DFT (r2SCAN) run on β-silicon nitride, complex formed by the hydrogen interstitial and a germanium dopant on a silicon site (Hᵢ–Ge_Si) (remark: some electrons of Ge_Si–H_i(-3) may be the host's own) finished: transition level above valence band (-1/-3) = 4.82 eV
hybrid DFT (HSE06) run on PbAs2O6 (space group P-31m), interstitial O (remark: further charges may be stable) finished: transition level above valence band (+1/0) = 0.36 eV, transition level below conduction band (+1/0) = 3.50 eV, transition level above valence band (0/-2) = 2.35 eV, transition level below conduction band (0/-2) = 1.51 eV
hybrid DFT (HSE06) run on monoclinic zirconium dioxide, complex formed by the hydrogen interstitial and a zirconium vacancy (Hᵢ–V_Zr) (remark: the host may rearrange around v_Zr–H_i(+1); the host may rearrange around v_Zr–H_i(0)) finished: transition level above valence band (+1/0) = 1.47 eV, transition level below conduction band (+1/0) = 3.74 eV
r²SCAN with HSE06 band edges run on defect chalcopyrite ZnGa2Se4 (space group I-4), Ga vacancy, site 2b at 0 0 0.5 (remark: further charges may be stable) finished: transition level above valence band (-2/-3) = 1.85 eV, transition level below conduction band (-2/-3) = 0.67 eV